Computed values

According to r2SCAN+U shifted to the HSE06 gap, Fe4O11Sr4 (Cmmm) has a direct absorption at 589 nm of 7.5 per μm.

At the r2SCAN+rVV10 shifted to the HSE06 gap level, Br3LiPu (P21/m) shows a direct absorption at 589 nm of 11 per μm.

At the r2SCAN shifted to the HSE06 gap level, MnNaSSe (Pmmn) shows a direct absorption at 589 nm of 11 per μm.

According to r2SCAN+rVV10 shifted to the HSE06 gap, AgCl8Li2Np (P-1) has a direct absorption at 589 nm of 12 per μm.

At the r2SCAN+rVV10 shifted to the HSE06 gap level, NaPdCl4 (P21/c) shows a direct absorption at 589 nm of 14 per μm.

At the r2SCAN+rVV10 shifted to the HSE06 gap level, As2K6Pd (R-3m) shows a direct absorption at 589 nm of 26 per μm.

According to r2SCAN+rVV10 shifted to the HSE06 gap, C10H6N2O4S2 (P21/c) has a direct absorption at 589 nm of 9.8 per μm.

According to r2SCAN shifted to the HSE06 gap, AlCsH2 (Cmcm) has a direct absorption at 589 nm of 12 per μm.

At the r2SCAN+rVV10 shifted to the HSE06 gap level, As2HgNa2Rb2 (R-3m) shows a direct absorption at 589 nm of 4.6 per μm.

According to r2SCAN+rVV10 shifted to the HSE06 gap, Mo2S4Se2W (P3m1) has a direct absorption at 589 nm of 7.1 per μm.

According to r2SCAN shifted to the HSE06 gap, CrS6Ti2Tl2 (P-1) has a direct absorption at 589 nm of 8.4 per μm.

At the r2SCAN+rVV10 shifted to the HSE06 gap level, Rb2FeCrSe4 (Fddd) shows a direct absorption at 589 nm of 5.0 per μm.

According to r2SCAN shifted to the HSE06 gap + SOC, YbTaF7 (P21/m) has a direct absorption at 589 nm of 0.00 per μm and an efficiency of an ideal solar cell 0.5 μm thick by direct absorption of 20.4 %.

At the r2SCAN+rVV10 shifted to the HSE06 gap level, C6H8N4O2 (P21/c) shows a direct absorption at 589 nm of 4.8 per μm.